With r²SCAN+rVV10, we obtain for Y3Te4 (C2/m) a Re(ε) at 633 nm of 7.6 and an Im(ε) at 633 nm of 1.1.
With r²SCAN, we obtain for rhombohedral ZnAu₄Sc₂La (R-3m) a Re(ε) at 633 nm of -7.5 and an Im(ε) at 633 nm of 10.
With r²SCAN+rVV10, we obtain for orthorhombic BiCuTi (Pmma) a Re(ε) at 633 nm of 3.2 and an Im(ε) at 633 nm of 20.
Calculations on orthorhombic Zn₃Ho (Pnma) with r²SCAN yield a Re(ε) at 633 nm of -2.1 and an Im(ε) at 633 nm of 20.
With r²SCAN, we obtain for BaSrPd2 (Pmc21) a Re(ε) at 633 nm of -0.02 and an Im(ε) at 633 nm of 10.
Calculations on orthorhombic PbTl₂Ca₇N₂ (Cmmm) with r²SCAN yield a Re(ε) at 633 nm of 5.6 and an Im(ε) at 633 nm of 16.
With r²SCAN, we obtain for rhombohedral Al₇Cu₂LaCa₂ (R-3m) a Re(ε) at 633 nm of -5.7 and an Im(ε) at 633 nm of 24.
Calculations on hexagonal GaSrGe (P-6m2) with r²SCAN yield a Re(ε) at 633 nm of 6.5 and an Im(ε) at 633 nm of 8.1.
With r²SCAN, we obtain for La2Ru2In (C2/c) a Re(ε) at 633 nm of 4.3 and an Im(ε) at 633 nm of 26.
With r²SCAN+U, we obtain for GdNi2O4 (Fd-3m) a Re(ε) at 633 nm of 2.1 and an Im(ε) at 633 nm of 6.5.
Calculations on monoclinic Ti₅ScN₄ (C2/m) with r²SCAN yield a Re(ε) at 633 nm of -1.5 and an Im(ε) at 633 nm of 19.
With r²SCAN, we obtain for orthorhombic PdCa₄Sr (Immm) a Re(ε) at 633 nm of -7.5 and an Im(ε) at 633 nm of 4.1.
Calculations on tetragonal InMgSr₂ (P4/mmm) with r²SCAN yield a Re(ε) at 633 nm of -6.1 and an Im(ε) at 633 nm of 16.
With r²SCAN, we obtain for LaCo2Si (Cmcm) a Re(ε) at 633 nm of -1.5 and an Im(ε) at 633 nm of 22.
Calculations on rhombohedral Ni₆Nb₃Ta₄ (R-3m) with r²SCAN yield a Re(ε) at 633 nm of -4.3 and an Im(ε) at 633 nm of 24.
Calculations on tetragonal NiCoZr₆ (I4/mmm) with r²SCAN yield a Re(ε) at 633 nm of -7.7 and an Im(ε) at 633 nm of 23.
Calculations on orthorhombic AlPt₂Y₆ (Immm) with r²SCAN yield a Re(ε) at 633 nm of -4.0 and an Im(ε) at 633 nm of 16.
With r²SCAN, we obtain for hexagonal GaAgMg (P-6m2) a Re(ε) at 633 nm of -6.4 and an Im(ε) at 633 nm of 34.
With r²SCAN, we obtain for rhombohedral HgAu₄P₁₀ (R3m) a Re(ε) at 633 nm of 12 and an Im(ε) at 633 nm of 8.1.
With r²SCAN, we obtain for La3Pt4Sb4 (Immm) a Re(ε) at 633 nm of 4.2 and an Im(ε) at 633 nm of 15.
Calculations on orthorhombic SnIn₂As₃ (Imm2) with r²SCAN+rVV10 yield a Re(ε) at 633 nm of 12 and an Im(ε) at 633 nm of 5.7.
With r²SCAN, we obtain for tetragonal BiAuMg₄ (P4/mmm) a Re(ε) at 633 nm of 3.7 and an Im(ε) at 633 nm of 8.9.
With r²SCAN, we obtain for orthorhombic Al₁₁Zr₄Si (Pmmm) a Re(ε) at 633 nm of 5.8 and an Im(ε) at 633 nm of 33.
With r²SCAN+rVV10, we obtain for monoclinic AlLa₆Se₅ (C2/m) a Re(ε) at 633 nm of 1.3 and an Im(ε) at 633 nm of 5.6.
With r²SCAN, we obtain for monoclinic IrY₃Ge₃ (C2/m) a Re(ε) at 633 nm of 5.9 and an Im(ε) at 633 nm of 12.
With r²SCAN, we obtain for tetragonal Ru₅NbZr₄ (P4/mmm) a Re(ε) at 633 nm of 8.1 and an Im(ε) at 633 nm of 24.
Calculations on rhombohedral Al₃MgCa₂ (R-3m) with r²SCAN yield a Re(ε) at 633 nm of -8.7 and an Im(ε) at 633 nm of 18.
Calculations on monoclinic AlGaAg₂ (C2/c) with r²SCAN yield a Re(ε) at 633 nm of -21 and an Im(ε) at 633 nm of 28.
Calculations on monoclinic Zn₄Mg₃Ca₂ (C2/m) with r²SCAN yield a Re(ε) at 633 nm of -17 and an Im(ε) at 633 nm of 12.
With r²SCAN, we obtain for monoclinic Au₆HfMg (C2/m) a Re(ε) at 633 nm of -7.4 and an Im(ε) at 633 nm of 21.
Calculations on hexagonal AgCuBa₂P₂ (P-6m2) with r²SCAN+rVV10 yield a Re(ε) at 633 nm of 17 and an Im(ε) at 633 nm of 12.
With r²SCAN, we obtain for VRu2Zn (Cmcm) a Re(ε) at 633 nm of 8.9 and an Im(ε) at 633 nm of 47.